Calculated properties

Within RPBE on r2SCAN geometries, one impact of a neutral 5 eV Cl atom on bare amorphous InGaZnO4 (normal incidence, aimed 0.1 Å from the highest In atom, on a line passing 1.69 Å from O at the top and 0.10 Å from In 1.2 Å below the top, slab at 0 K, at the moment of greatest force on the projectile) (remark: not checked against measurements; one trajectory, not a mean; a learned potential made the glass) is found to have a potential energy V (zero for the slab at rest with the projectile far away) of 3.89 eV.
An O interstitial (O(i)) in C-type yttrium oxide (charge +2, C1 symmetry, local vibrational mode: the 2nd highest of 2, an asymmetric O-O-O stretch) was studied in r²SCAN (remark: its lab check passed, but had no case like this), where its harmonic vibrational wavenumber equals 665 cm-1 and its harmonic frequency ω with the defect oxygen atom labeled as ¹⁸O instead of ¹⁶O equals 650 cm-1.
Vacancy-mediated migration of Cd in pentatitanium trisilicide (space group P63/mcm, hexagonal) (replacing titanium, with a titanium-site vacancy as its partner) was studied in PBEsol on r2SCAN geometries (remark: not checked against measurements), where its Eb(solute–vacancy), with Eb > 0 for attraction equals 0.27 eV.
the gas-phase protolysis Ga(CH3)3 + (CH3)2NNH2 → Ga(CH3N(CH3)NH)(CH3)2 + CH4 was studied in ωB97X-D3(BJ), where its length of the reacting Ga–C bond in the first reactant equals 1.97 Å, its MBO(Ga–C) for the reacting bond in the first reactant equals 1.03, its Ga Hirshfeld charge (first reactant) equals 0.52 e, its length of the reacting H–N bond in the second reactant equals 1.01 Å and its BO_Mayer(H–N) of the reacting bond in reactant 2 equals 0.99.
Within r2SCAN+rVV10, layered hexagonal (held flat) AlN with Ga on 12.5% of the cation sites and Y on 12.5% of the cation sites (stress-free, one quasi-random Al36Ga6Y6N48 cell) is found to have a mean atomic charge of Al from Bader analysis of 2.51 e, a mean atomic charge of Y from Bader analysis of 1.96 e, a mean atomic charge of Ga from Bader analysis of 1.68 e and a mean atomic charge of N from Bader analysis of -2.34 e.
Within r²SCAN, a Ga atom (bonded to 4 O; 2.72 Å from the defect) at an O vacancy (charge +2; the missing O was bonded to 2 Ga and 1 Zn; nearest metals Ga at 1.8 Å, Zn at 1.9 Å, Ga at 2.7 Å, Ga at 2.7 Å and Ga at 3.4 Å) in amorphous In-Ga-Zn oxide (In:Ga:Zn = 2:1:1) (remark: such values missed their lab check; a learned potential made the glass) is found to have a ⁷¹Ga NMR quadrupolar coupling parameter C_Q of 32.1 MHz and an electric-field-gradient (EFG) asymmetry η of 0.12.
Within binary-encounter-Bethe (BEB) theory on G0W0 levels//ωB97X-D3(BJ), gaseous Ti(SiMe3)Cl3 (name: trichloro(trimethylsilyl)titanium) (remark: not checked against measurements) is found to have an electron-impact total ionization cross section (TICS) at 70 eV of 27.0 Å², an electron-impact total ionization cross section (TICS) at 100 eV of 25.9 Å², an electron-impact total ionization cross section (TICS) at 200 eV of 20.1 Å², an electron-impact total ionization cross section (TICS) at 500 eV of 11.5 Å² and an electron-impact total ionization cross section (TICS) at 1000 eV of 6.94 Å².
Within ωB97M-V/SMD//B3LYP-D4, the 2nd intermediate in Si-O cleavage with HF2⁻(aq) as the etching species and the Si(OSiH3)(OH)2-OSiH3 cluster standing in for SiO2 (6 further explicit waters, etchant at 1 mol/L, associative path; at this point: adduct) is found to have a bond order (Wiberg) of the Si–O linkage to the departing fragment of 0.33, an IAO charge on the central Si atom of 1.91 e, a q_IAO(leaving O) of -0.86 e and a Wiberg bond order (WBO) of the new silicon–fluorine bond of 0.53.
The reaction PH3(g) + CH3* → PH2* + CH4(g) (exchange with a surface group; the molecule's H atom bonds to the surface group's C atom, and the rest of the molecule stays on the surface) at a surface Ga atom on otherwise clean GaP(110) (a neighbouring P bears H, 1.25 nm² cell) was studied in r2SCAN+rVV10 (remark: not checked against measurements), where its barrier height ΔE‡ referenced to the adsorbed reactant state equals 1.13 eV, its ETS relative to the separated reactants equals 0.18 eV and its transition-state energy relative to the adsorbed products equals 1.12 eV.
Within PBEsol on r2SCAN geometries, a substitutional Re impurity at the Ti site (ReTi) in titanium diboride (space group P6/mmm, hexagonal) (remark: not checked against measurements; may not be converged with the cell's size) is found to have a Re impurity formation energy, referenced to bulk Re and bulk Ti of 3.08 eV.
Sb on Hf's site in HfSiO4 (space group I41/amd) (net spin 1 μB at charge -4 and 0 μB at charge -5) was studied in HSE06 (remark: one charge is never the lowest (negative U); it has rearranged away from the named sites; an unsure charge correction), where its (-4/-5) charge transition level above the VBM equals 6.47 eV and its (-4/-5) charge transition level below the CBM equals 0.77 eV.
Cleavage on the (111) plane of AlAs (space group F-43m) was studied in r²SCAN (remark: this method missed its lab check; may depend on the slab's thickness; leaves out plastic flow and lattice trapping), where its Griffith K_Ic for the least tough crack-front direction equals 0.50 MPa m^0.5 and its Griffith fracture toughness K_Ic (max. over crack front orientations) equals 0.51 MPa m^0.5.
Within r2SCAN with semicore states, an In atom (bonded to 6 O at 2.08 to 2.45 Å) in amorphous In-Zn oxide (In:Zn = 1:1) (defect-free, quenched sample 5) (remark: such values missed their lab check, which had only other elements; a learned potential made the glass) is found to have a quadrupole coupling constant C_Q of ¹¹⁵In of 175 MHz.
a Ge dangling bond (backed by two Si and one Ge) near the interface of SiO2 on relaxed Si0.25Ge0.75(001) (0.9 Å into the Si0.25Ge0.75 from interface 1, total charge 0, reaction: Ge-H → H in one of that atom's back bonds) was studied in HSE06 (remark: one path at one site in one model; this method missed its lab check), where its energy barrier from the initial state to the transition state equals 1.63 eV.
a 4-atom Mg cluster on Ir(111) (unreacted with the surface) was studied in GGA-PBEsol (remark: the same calculation in r2SCAN+rVV10 missed its lab check), where its energy difference between heaped or upright and flat-lying structures (former minus latter) equals 1.83 eV.
Vacancy-mediated migration of Ni in tantalum nitride (space group P-62m, hexagonal) (replacing tantalum, with a tantalum-site vacancy as its partner) was studied in r²SCAN, where its QTAIM charge of Ni in the ground-state configuration equals 0.42 e, its Ni magnetic moment in the lowest-energy configuration equals 1.07 Bohr magnetons, its ground-state relaxation volume equals -5.6 Å³, its shortest Ni–N interatomic distance in the most stable configuration equals 2.04 Å and its shortest Ni–Ta interatomic distance in the most stable configuration equals 2.55 Å.
aqueous etching of the Hf–O linkage of the cluster Hf(OH)3-OTi(OH)3, a model of doped or mixed HfO2, by HCl (1 M pre-complexed etchant, +3 explicit H2O, new metal-ligand bond forms first) was studied in r2SCAN-D4/SMD//B3LYP-D4 (remark: this method missed its lab check; includes the metal's uptake of water; the metal may hold too few waters; forms with a further bridge, which can be much lower, were left out), where its product-complex free energy at 25 °C, referenced to the free reactants equals -56.0 kJ mol⁻¹.
CHOH on F/Ru(0001) at an F precoverage of 11.8 atoms/nm² (in-plane cell area 1.02 nm²) was studied in optB88-vdW//rev-vdW-DF2 (remark: the same calculation in rev-vdW-DF2 missed its lab check on clean surfaces; an adsorbed state may be short-lived), where its coverage-induced change in adsorption energy from the clean surface (positive if weaker) equals 0.17 eV.
Na at an interstitial site neighboring a substitutional S impurity at the O site (Na(i)–S(O)) in quartz (silica) (space group P3221, trigonal) (ground-state configuration in each charge state) was studied in DD-r2SCAN (remark: depends on the cell's size; not checked against measurements), where its algebraically smallest eigenvalue of Pij, the elastic dipole tensor, in the -1 charge state with EF at the valence-band edge (positive if the crystal expands) equals 4.0 eV, its second-largest principal value of the elastic dipole tensor Pij at q = -1 with the Fermi level at the valence band edge (positive sign for expansion) equals 8.8 eV and its P_max(q = -1, EF = E_VBM), largest eigenvalue of the elastic dipole tensor (positive = expansion) equals 17.2 eV.
Within harmonic transition-state theory on r2SCAN+rVV10//rev-vdW-DF2, SiH2Cl2(ads) → SiH2Cl(ads) + Cl(ads) on TaSi2(10-12) (Si termination, Ta precoverage 17.7 nm⁻²) (in-plane cell area 1.53 nm²) (remark: the same calculation in rev-vdW-DF2 missed its lab check on clean surfaces' barriers; the surface itself rearranges; an adsorbed state may be short-lived; it may split as it lands; the layer has a lower arrangement that the search missed; further bonds break past the saddle) is found to have a log10 of the forward rate constant in s⁻¹ at 200 °C of 12.4, a log10 of the forward rate constant in s⁻¹ at 300 °C of 12.5 and a log10 of the forward rate constant in s⁻¹ at 400 °C of 12.5.
Within binary-encounter-Bethe (BEB) theory on G0W0 levels//ωB97X-D3(BJ), gaseous CrO2Br2 (name: dibromodioxochromium) (remark: not checked against measurements) is found to have an electron-impact total ionization cross section (TICS) at 12 eV of 0.264 Å², an electron-impact total ionization cross section (TICS) at 15 eV of 1.97 Å², an electron-impact total ionization cross section (TICS) at 20 eV of 5.27 Å², an electron-impact total ionization cross section (TICS) at 30 eV of 9.56 Å², an electron-impact total ionization cross section (TICS) at 50 eV of 13.1 Å² and an electron-impact total ionization cross section (TICS) at 70 eV of 13.9 Å².
Within HISS, an O vacancy near the interface of SiO2 on Si(111) (4.5 Å into the amorphous SiO2 from interface 1, at a site bonded to 2 Si, Fermi level at the VBM of Si, against O2 molecules) (remark: one site in one model; not checked against measurements) is found to have a formation energy of the defect with charge q = +2 of 7.88 eV, a formation energy of the defect with charge q = +1 of 7.42 eV and a formation energy of the defect with charge q = 0 of 5.80 eV.
a Si vacancy near the interface of SiO2 on relaxed Si0.5Ge0.5(001) (4.9 Å into the Si0.5Ge0.5 from interface 2, at a site bonded to 2 Ge + 2 Si, Fermi level at the VBM of Si0.5Ge0.5, against Si) was studied in HSE06 (remark: one site in one model; not converged with the cell's size; not checked against measurements), where its formation energy of the defect with charge q = +1 equals 3.07 eV.
A neutral S atom on Ge's site in clean Ge(001)-(2×1) surface (A = 1.28 nm² per surface cell) was studied in r2SCAN+rVV10 (remark: this method missed its lab check; may include the trapping of the dopant's carrier), where its layer-9-to-top-layer segregation energy, negative values favour segregation equals -2.95 eV, its E(layer 2) − E(layer 9) equals -1.47 eV, its segregation energy from layer 9 to layer 3 (between dimer rows), negative if favorable equals -0.39 eV, its segregation energy to the 3rd atomic layer from the 9th, under a dimer row (negative = energetically favored) equals -1.18 eV and its energy change on moving the atom from the ninth to the sixth layer equals -0.20 eV.